Calculated properties

Q: What does DFT-PBEsol give for Ir2NiSi6 (space group I4/mmm)?
A: The min. optical phonon freq. at Γ (imag. as negative) is 93.49 cm⁻¹.

Q: What does MACE-MPA-0 (machine-learned potential) give for AlInO<sub>3</sub> (space group R-3c) (in the unit cell of LaAlO<sub>3</sub>)?
A: The min. optical phonon freq. at Γ (imag. as negative) is -141.6 cm⁻¹.

Q: What does DFT-PBE give for Hg<sub>5</sub>Se<sub>2</sub>Te<sub>3</sub> (space group R3m) (ε<sub>biax</sub> = +3% in the (001) plane, all other strains zero)?
A: The min. optical phonon freq. at Γ (imag. as negative) is 16.07 cm⁻¹.

Q: What does DFT-PBEsol give for wurtzite InN (space group P6<sub>3</sub>mc) (ε<sub>biax</sub> = -2.25% in the (0001) plane, all other strains zero)?
A: The min. optical phonon freq. at Γ (imag. as negative) is 77.71 cm⁻¹.

Task: estimate the DFT-PBEsol result for MgZnSe2 (space group P3m1).
Answer: min. optical phonon freq. at Γ (imag. as negative) 37.14 cm⁻¹

Q: What does PET-MAD-S 1.6 (machine-learned potential) give for CdPbSe<sub>2</sub> (space group P3m1)?
A: The min. optical phonon freq. at Γ (imag. as negative) is -29.30 cm⁻¹.

Task: estimate the GFN1-xTB (tight binding) result for hcp Cu (space group P63/mmc) (at 3 GPa).
Answer: min. optical phonon freq. at Γ (imag. as negative) 72.60 cm⁻¹

Q: What does MACE-MPA-0 (machine-learned potential) give for OsTl<sub>2</sub>Br<sub>6</sub> (space group Fm-3m)?
A: The min. optical phonon freq. at Γ (imag. as negative) is -37.57 cm⁻¹.